According to RPBE on rescaled PBEsol geometries, cubic Cu(354) [Fm-3m, cubic] (vicinal to (111), no surface reconstruction) (remark: not checked against measurements) has a work function φ of 4.36 eV. Measurements on Cu (Fm-3m) find a work function of 4.48 eV (approximate, photoelectric threshold).
According to PBE0-D3(BJ)/SMD//B3LYP-D4 with 12 explicit outer waters, the reaction of [VO(H2O)5]²⁺ with NH3 in water to give [VO(NH3)(H2O)4]²⁺ and H2O (remark: the same calculation in ωB97M-V/SMD missed its lab check; the method's mean absolute error on like measurements is 2.2 log units; a structure keeps a stray imaginary mode) has a log stability constant (log₁₀ K) at 25 °C of 5.9.
According to r2SCAN-D4//ωB97X-D3(BJ), the gas-phase ion-pair formation e⁻ + MgCpH → MgCp⁺ + H⁻ + e⁻ (remark: not checked against measurements) has a thermochemical threshold at 0 K of 8.84 eV.
According to harmonic transition-state theory on RPBE//rev-vdW-DF2, the reaction Mo(NH3)(OH)* → Mo(NH2)(OH)* + H* on Mo/N-terminated β-Mo2N(001) has a base-10 logarithm of the forward reaction rate constant in s⁻¹ at 200 °C of 5.8, a base-10 logarithm of the forward reaction rate constant in s⁻¹ at 300 °C of 7.0 and a base-10 logarithm of the forward reaction rate constant in s⁻¹ at 400 °C of 7.8.
According to r2SCAN+rVV10, the reaction SiH(NMe2)3 → Si(NMe2)3* + H* (SiH(NMe2)3 = tris(dimethylamino)silane) at a full inhibitor layer of (dimethylamino)trimethylsilane (bound by SiMe3(NMe2) → SiC5H14N* + ½ H2; 1.9 per nm²), less one molecule per cell, on bare Ru(0001) surface (1.57 nm² periodic slab model) (remark: not checked against measurements) has a final-state energy with products adsorbed, relative to reactants at infinite separation of -2.22 eV.
According to r2SCAN ΔSCF on HSE06 geometries, an O atom (bonded to 1 Si at 1.61 Å and 1 Zr at 1.95 Å with an angle of 159°; 0.1 Å into the amorphous Hf0.5Zr0.5O2 from the interface) in a stack of amorphous Hf0.5Zr0.5O2 on amorphous SiO2 (remark: atoms' shifts narrowly missed their lab check; one small model of the interface) has an O 1s chemical shift from the average binding energy in the bulk-like region of the amorphous Hf0.5Zr0.5O2 of 0.14 eV.
According to r2SCAN + Boltzmann transport with electron-phonon scattering, hexagonal Ti3Rh2In3 [P-62m, hexagonal] (remark: this method missed its lab check; may not be converged) has a phonon-limited electrical resistivity along a at 295 K of 101 micro-ohm cm, a phonon-limited electrical resistivity along c at 295 K of 31.5 micro-ohm cm, a phonon-limited electrical resistivity at 295 K from the direction-averaged conductivity of 58.1 micro-ohm cm and a λ_mfp at 295 K, from ρλ/ρe-ph of 4.62 nm.
According to DFT (r2SCAN), an O monovacancy (V(O)) in monoclinic InGaZnO4 [P2/m, monoclinic] (cation-ordered structure, O site coordinated by 3 In + 1 Zn, average distance 2.12 Å, total magnetic moment 0 μB for q = +2 and 1 μB for q = +1, metastable configuration for q = +2) (remark: one charge is never the lowest (negative U); such barriers missed their lab check, and real ones can be far lower) has a classical h⁺ capture barrier (CCD curve crossing, q_initial = +1) of 0.20 eV.
At the r2SCAN+rVV10 level, H2O on am-HfO2 with a surface OH concentration of 6.7×10¹⁴ cm⁻² (molecular adsorption, coverage 0.84 nm⁻²) (remark: one small patch, and a learned potential made the glass) shows a net Bader charge of the adsorbate of 0.01 e and a vacuum level shift upon adsorption of -0.30 eV.
At the r2SCAN-D4//ωB97X-D3(BJ) level, the reactant complex of the gas-phase ligand exchange IrCl(CO)3 + AlH3 → IrH(CO)3 + AlH2Cl (singlet) (remark: not checked against measurements) shows a relative enthalpy at 298 K (vs. separated reactants) of -53.1 kJ mol⁻¹.
According to DFT (LDA), a WS2 multilayer (N = 4) with the atomic-plane sequence AbA CaC AbA BcB (bottom-up stacking notation, uppercase anions) (remark: not checked against measurements) has a valence band edge referenced to the upper vacuum level of -5.394 eV and a conduction band minimum relative to the top vacuum level of -4.391 eV.
According to hybrid DFT (HSE06), a B–H defect pair (B(Si)–H(i)) in beta-Si3N4 (charge -1, spin 1/2, about C1 symmetry, nucleus: N with 3 Si at 1.73 to 1.76 Å, 2.46 Å from the atom with the most spin) (remark: this charge is never the stable one) has an a_iso(¹⁴N) of 4.66 MHz, a ¹⁴N anisotropic hyperfine constant b (A∥ = a + 2b) of 2.48 MHz, a ¹⁴N quadrupole coupling constant e²qQ/h of -2.33 MHz, a quadrupole asymmetry parameter of 0.08, a spin-up minus spin-down electron count in the atom's Voronoi cell of 0.040 electrons and a s-projected spin magnetization within the atom's PAW sphere of 0.002 electrons.
According to transition-state theory on ωB97M-V//r2SCAN+rVV10 (no better than guessing on published processes), the initial uptake of tricarbonyl(trimethylenemethane)ruthenium after the inhibitor acetic acid (100 Pa; a layer with a one-molecule gap in each cell wherever it stays) on a-Si3N4 [4.3 NH2 + 4.3 NH per nm²] in comparison with a-SiO2 [4.1 OH per nm²] (precursor supplied at 10 Pa) (remark: r2SCAN+rVV10 missed its lab check on sticking probabilities; first steps on ideal surfaces, not a film's selectivity; one patch of a glass that a learned potential made; the reference surface relaxed to a lower form; the slab has a lower form; this approach missed its lab check on selectivity; uptake on Si3N4 may be too low) has a difference in log10 uptake rate between Si3N4 and SiO2 (150 °C, first minus second) of -0.8.
According to HSE06 on r2SCAN geometries, a Ga atom (neighbours O at 1.85, 1.88 and 1.90 Å; nearest metal Ga at 2.97 Å; 1.68 Å from the defect) with the most spin in its sphere at an O vacancy (charge +1; the missing O was bonded to 3 Ga; nearest metals Ga at 1.7 Å, Ga at 1.8 Å, Ga at 2.3 Å, Ga at 3.4 Å and Ga at 3.4 Å) in amorphous GaZnO_x (Ga/Zn = 5/1) (remark: not checked against measurements; a learned potential made the glass; this method's Ga and In couplings were 30 to 70% too small in two measured radicals; the isotropic part lacks core polarization; this form is never the stable one in HSE06) has an isotropic hyperfine parameter for ⁶⁹Ga of 2104 MHz, a ⁶⁹Ga principal hyperfine coupling (smallest in magnitude) of 2032 MHz, an intermediate-magnitude principal value of the ⁶⁹Ga hyperfine tensor of 2034 MHz and a principal ⁶⁹Ga hyperfine coupling constant of largest magnitude of 2246 MHz.
At the harmonic transition-state theory on optB88-vdW//rev-vdW-DF2 level, the reaction C2H2* → 2 CH* on Mo(110) (remark: the same calculation in rev-vdW-DF2 missed its lab check on barriers) shows a base-10 logarithm of the forward reaction rate constant in s⁻¹ at 200 °C of 2.6, a base-10 logarithm of the forward reaction rate constant in s⁻¹ at 300 °C of 4.5, a base-10 logarithm of the forward reaction rate constant in s⁻¹ at 400 °C of 5.8, a log10 of the reverse reaction rate per site in s⁻¹ at unit coverages and 300 °C of 2.9 and a log₁₀ of the surface reaction probability per collision from the gas phase at 300 °C of 0.0.
At the DFT (PBEsol) level, Sn-doped tetragonal HfO2 (P42/nmc) with 6.25% of the cation sites substituted (film constrained in plane to the (111) net of the polar phase, biaxially strained by +2%, own lowest-energy orientation, alloy modeled by one Hf30Sn2O64 SQS) (remark: not checked against measurements; the tetragonal cell is distorted, and is tetragonal only on average) shows a smallest of the three pseudocubic lattice parameters of 5.076 Å, a middle pseudocubic lattice parameter of 5.090 Å and a long-axis lattice parameter of the pseudocubic cell of 5.203 Å.
At the r2SCAN+rVV10 level, an isolated slab with 6 metal-atom layers built from bulk ferroelectric Pca21 Hf0.5Zr0.5O2 in the (001) orientation (polar c axis, alternating Hf and Zr planes, 2 HF adsorbed on each surface per 26 Å² cell, surfaces labeled by the as-cut polarization) (remark: not checked against measurements; the film left that phase as it relaxed, and what it became depends on the search) shows an average net cation charge from Bader analysis in cation layer 1, counted from the face with positive bound charge of 2.72 e, an average net cation charge from Bader analysis in cation layer 2, counted from the face with positive bound charge of 2.66 e, an average net cation charge from Bader analysis in cation layer 3, counted from the face with positive bound charge of 2.66 e, an average net cation charge from Bader analysis in cation layer 4, counted from the face with positive bound charge of 2.66 e, an average net cation charge from Bader analysis in cation layer 5, counted from the face with positive bound charge of 2.66 e and an average net cation charge from Bader analysis in cation layer 6, counted from the face with positive bound charge of 2.72 e.
At the rev-vdW-DF2 level, SiH3I* dissociation to SiH2I* + H* on Si-terminated IrSi(011) (cell axes ordered b < a < c) (remark: the saddle has no imaginary mode on a rigid slab; it probably has a faster way to split; the saddle is mainly another motion than the bond's breaking) shows a transition-state Si–H bond length for the bond being broken of 1.54 Å, a net atomic Bader charges summed over the adsorbate in the transition state of 0.09 e and a ZPE correction to Ea,fwd of 0.00 eV.
According to a collision-limit estimate on PBE0-D3(BJ), the gas-phase reaction GeMe → Ge + Me (remark: not checked against measurements) has a log10 of an upper bound on the high-pressure rate constant in s⁻¹ at 200 °C of -12.0, a log10 of an upper bound on the high-pressure rate constant in s⁻¹ at 300 °C of -7.2 and a log10 of an upper bound on the high-pressure rate constant in s⁻¹ at 400 °C of -3.7.
According to r2SCAN+rVV10//rev-vdW-DF2, Al(CH3)F* → AlF* + CH3* on Al-terminated Al3Ta(110) (remark: this method puts whole depositions too far uphill) has a surface reaction energy ΔE, each adsorbate in its own cell of 1.04 eV.
At the hybrid DFT (HSE06) level, Cr substituting for Ga (Cr(Ga)) in alpha-GaN (charge state +1, 2 unpaired electrons) (remark: from a small supercell, whose images affect the defect strongly) shows a smallest eigenvalue of the on-site force-constant matrix of Cr of 22.7 eV/Å², a Cr self-force constant in the principal direction of intermediate stiffness of 24.8 eV/Å² and a largest eigenvalue of the on-site force-constant matrix of Cr of 24.8 eV/Å².
According to ωB97M-V//ωB97X-D3(BJ), gaseous ZnMeEt (name: ethyl(methyl)zinc) has a cation relaxation energy (E_relaxed − E_neutral geometry) of -0.50 eV.
At the PBEsol ΔSCF on r2SCAN geometries level, a W atom (bonded to 2 Si at 2.48 to 2.52 Å and 10 W at 2.67 to 3.15 Å; in the electrode's outer plane) in a stack of sandwich of non-crystalline SiO2 between tungsten (110) slabs enriched in oxygen by 1.8 atoms per nm² (remark: atoms' shifts narrowly missed their lab check; one small model of the interface; the stack has a lower, rebuilt form) shows a W 4f7/2 XPS peak position in binding energy (EF = 0, calibrated to one measured peak) of 30.62 eV, a W 4f binding energy shift relative to the average peak position in the electrode interior of -0.53 eV, an initial-state W 4f binding-energy shift with respect to the average line position in the electrode interior of -0.53 eV and a final-state component of the W 4f CLS (vs. mean line in the electrode interior) of 0.00 eV.
According to DFT (LDA), TiO2 (anatase, 8 f.u. cell, 2 Sn in place of Ti) (one quasi-random arrangement, no external stress, C2/m space group, axes of the anatase parent cell with a ≤ b, single-domain fixed-cell response at 0 K) (remark: the same calculation in r2SCAN+rVV10 missed its lab check) has an effective k value along a over ±1 MV/cm of 46.5, an electric-field-induced polarisation in the a direction at 1 MV/cm of 4.03 μC/cm² and a stored energy density at 1 MV/cm along a of 1.99 J/cm³.
At the PBEsol on r2SCAN+rVV10 geometries level, a short-circuited NbN(111)/Ga0.67Sc0.33N(0001)/NbN(111) capacitor with a wurtzite film and N-terminated electrodes (tFE = 8 cation layers, ordered alloy (minority-cation zigzag chains), B1-NbN strained to match the FE, single domain, abrupt electrode/FE interfaces) (remark: not checked against measurements; the electrode is strained by up to 6.2%; an electrode reconstructed) shows an electric field in the film perpendicular to the interfaces (positive in the polarisation direction) of -2.8 MV/cm.
According to HSE06 on r2SCAN+rVV10 geometries, w-GaN:Sc with Sc at 29.2% of cation sites (stress-free, single Ga34Sc14N48 special quasirandom structure, lowest-barrier path found without constraints for polarization reversal in 48 formula units) has a computed VBM–CBM gap (at the transition state) of 3.44 eV.
According to transition-state theory with Eckart tunneling on ωB97M-V//ωB97X-D3(BJ), the gas-phase ligand exchange ZrCl4 + Zn(C2H5)2 → Zr(C2H5)Cl3 + Zn(C2H5)Cl (remark: not checked against measurements; overstated, as the saddle lies below the reactants) has a log10 of the per-collision reaction probability at 100 °C in the high-pressure limit of -3.6, a log10 of the per-collision reaction probability at 200 °C in the high-pressure limit of -4.1, a log10 of the per-collision reaction probability at 300 °C in the high-pressure limit of -4.4 and a log10 of the per-collision reaction probability at 400 °C in the high-pressure limit of -4.6.
According to DFT (r2SCAN), an In atom (bonded to 6 O at 2.04 to 2.49 Å) in amorphous InZnO_x (In/Zn = 1/1) (pristine, quenched model 4) (remark: such values missed their lab check, which had only other elements; a learned potential made the glass) has a QCC C_Q for In-115 of -350 MHz and a η (EFG) of 0.71.
At the hybrid DFT (HSE06) level, an O monovacancy (V(O)) in cubic Y2O3 [Ia-3, cubic] (spin state with total moment 0 μB for defect charge 0 and 1 μB for defect charge -1) (remark: such values missed their lab check) shows an E(q = 0, Req of q = -1) − E(q = 0, Req of q = 0) of 0.80 eV, a Huang–Rhys factor for lattice relaxation after the charge-state change -1 → 0, evaluated in charge state 0 of 19, a ħΩ (charge 0, 0/-1 configuration coordinate) of 33 meV, an E(q = -1, Req of q = 0) − E(q = -1, Req of q = -1) of 0.71 eV, a Huang–Rhys factor for lattice relaxation after the charge-state change 0 → -1, evaluated in charge state -1 of 17 and a ħΩ (charge -1, 0/-1 configuration coordinate) of 32 meV.
According to ωB97M(2)//PBE0-D3(BJ), the gas-phase reaction Sn(hfac)2 → Sn(hfac) + hfac (hfac: hexafluoroacetylacetonato) (remark: not checked against measurements) has a bond-breaking enthalpy at 298 K of 380.9 kJ mol⁻¹.
At the DFT (r2SCAN) level, Cu substituting for Ti (Cu(Ti)) in rhombohedral Pb2ZrTiO6 [R3m, rhombohedral] (remark: the spin is unsure; this charge state isn't settled) shows a local magnetic moment on the Cu atom in charge state -1, within its PAW sphere of 0.99 μ_B and a local magnetic moment on the Cu atom in charge state -2, within its PAW sphere of 0.70 μ_B.
According to rev-vdW-DF2, AlCl2 adsorbed on the Rh(111) surface (remark: this method missed its lab check; some starts fell apart, so it may be short-lived) has a formation energy E_f with respect to solid aluminum and gaseous HCl and H2 of -4.05 eV.